DFT results

r²SCAN+U run on PbZnVO4(OH) in P212121, temperature: 300 finished: lattice thermal conductivity in its best direction at 300 K by the Boltzmann equation in r2SCAN+U = 1.18 W/(m K), mean lattice thermal conductivity with one isotope of each element at 300 K by the Boltzmann equation in r2SCAN+U = 1.11 W/(m K), share of the heat-carrying phonons' scattering that is by four-phonon collisions at 300 K by the Boltzmann equation in r2SCAN+U = 16.1 %, free path beyond which half of the heat is carried at 300 K by the Boltzmann equation in r2SCAN+U = 8.7 nm, lattice thermal conductivity along a at 300 K by the Boltzmann equation in r2SCAN+U = 0.99 W/(m K), lattice thermal conductivity along b at 300 K by the Boltzmann equation in r2SCAN+U = 1.18 W/(m K)
r²SCAN+U run on CaGaTi(PO4)3 in No. 161, temperature: 300 finished: lattice thermal conductivity in its best direction at 300 K by the Boltzmann equation in r2SCAN+U = 1.87 W/(m K), mean lattice thermal conductivity with one isotope of each element at 300 K by the Boltzmann equation in r2SCAN+U = 1.81 W/(m K), share of the heat-carrying phonons' scattering that is by four-phonon collisions at 300 K by the Boltzmann equation in r2SCAN+U = 30.3 %, free path beyond which half of the heat is carried at 300 K by the Boltzmann equation in r2SCAN+U = 4.9 nm, lattice thermal conductivity along a at 300 K by the Boltzmann equation in r2SCAN+U = 1.87 W/(m K), lattice thermal conductivity along b at 300 K by the Boltzmann equation in r2SCAN+U = 1.87 W/(m K)
r²SCAN+U run on TiV2O4 in Cmmm, temperature: 300 (remark: without scattering by spins) finished: lattice thermal conductivity in its best direction at 300 K by the Boltzmann equation in r2SCAN+U = 19.09 W/(m K), mean lattice thermal conductivity with one isotope of each element at 300 K by the Boltzmann equation in r2SCAN+U = 12.53 W/(m K), lattice thermal conductivity along a at 300 K by the Boltzmann equation in r2SCAN+U = 10.01 W/(m K), lattice thermal conductivity along b at 300 K by the Boltzmann equation in r2SCAN+U = 8.33 W/(m K), lattice thermal conductivity along c at 300 K by the Boltzmann equation in r2SCAN+U = 19.09 W/(m K)
r²SCAN+U run on MnPd3O6 in No. 10, temperature: 300 (remark: without scattering by electrons or spins; metallic, and in good metals electrons carry most of the heat; the lattice part leaves out scattering by electrons, so may be too high) finished: lattice thermal conductivity in its best direction at 300 K by the Boltzmann equation in r2SCAN+U = 38.18 W/(m K), mean lattice thermal conductivity with one isotope of each element at 300 K by the Boltzmann equation in r2SCAN+U = 25.75 W/(m K), lattice thermal conductivity along a at 300 K by the Boltzmann equation in r2SCAN+U = 21.63 W/(m K), lattice thermal conductivity along b at 300 K by the Boltzmann equation in r2SCAN+U = 38.18 W/(m K), lattice thermal conductivity along c at 300 K by the Boltzmann equation in r2SCAN+U = 16.68 W/(m K)
r²SCAN+U run on Cu2NiSiO5 in No. 15, temperature: 300 (remark: without scattering by spins) finished: lattice thermal conductivity in its best direction at 300 K by the Boltzmann equation in r2SCAN+U = 3.63 W/(m K), mean lattice thermal conductivity with one isotope of each element at 300 K by the Boltzmann equation in r2SCAN+U = 2.61 W/(m K), lattice thermal conductivity along a at 300 K by the Boltzmann equation in r2SCAN+U = 2.26 W/(m K), lattice thermal conductivity along b at 300 K by the Boltzmann equation in r2SCAN+U = 1.89 W/(m K), lattice thermal conductivity along c at 300 K by the Boltzmann equation in r2SCAN+U = 3.41 W/(m K)